First-principles data

[PBE+D3(BJ)] PbSiO3 in Pm-3m, -0.8% biaxial strain in the (111) plane: theoretical smallest valence-to-conduction band gap at the same k-point = 3.273 eV